{"compound": "Mn3WN4", "space_group": "Pmn21", "method": "r2SCAN, by a search for non-collinear orders", "net moment with spins free to turn [μB per formula unit]": 0.00}
{"compound": "RhMo3O12", "space_group": "P1", "method": "r2SCAN+U, by a search for non-collinear orders", "net moment with spins free to turn [μB per formula unit]": 0.00}
{"compound": "FeRhO3", "space_group": "Pna2_1", "method": "r2SCAN+U, by a search for non-collinear orders", "net moment with spins free to turn [μB per formula unit]": 0.00}
{"compound": "Li3MnBiTe", "space_group": "R-3m", "method": "r2SCAN+rVV10, by a search for non-collinear orders", "net moment with spins free to turn [μB per formula unit]": 0.00}
{"compound": "Fe2Ti2O7", "space_group": "Cm", "method": "r2SCAN+U, by a search for non-collinear orders", "net moment with spins free to turn [μB per formula unit]": 0.00}
{"compound": "FeAl3N4", "space_group": "P-42m", "method": "r2SCAN, by a search for non-collinear orders", "net moment with spins free to turn [μB per formula unit]": 0.24}
{"compound": "Fe2O3 (diiron trioxide)", "space_group": "Cmc2_1", "method": "r2SCAN+U, by a search for non-collinear orders", "net moment with spins free to turn [μB per formula unit]": 0.00}
{"compound": "MnHfO3", "space_group": "P6_3cm", "method": "r2SCAN+U, by a search for non-collinear orders", "net moment with spins free to turn [μB per formula unit]": 0.00}
{"compound": "Fe3MoO6", "space_group": "R3", "method": "r2SCAN+U, by a search for non-collinear orders", "net moment with spins free to turn [μB per formula unit]": 2.00}
{"compound": "Cs2Ag3HfF12", "space_group": "C2", "method": "r2SCAN, by a search for non-collinear orders", "net moment with spins free to turn [μB per formula unit]": 0.00}
{"compound": "MnO(OH)·H2O", "space_group": "P1", "method": "r2SCAN+U, by a search for non-collinear orders", "net moment with spins free to turn [μB per formula unit]": 0.00}
{"compound": "Mn3Ru3Sn2", "space_group": "P-6m2", "method": "r2SCAN, by a search for non-collinear orders", "net moment with spins free to turn [μB per formula unit]": 2.08}
{"compound": "CoFeF6", "space_group": "P6/m", "method": "r2SCAN+U, by a search for non-collinear orders", "net moment with spins free to turn [μB per formula unit]": 0.00}
{"compound": "TlCu3O4", "space_group": "Fm-3m", "method": "r2SCAN+U, by a search for non-collinear orders", "net moment with spins free to turn [μB per formula unit]": 0.00}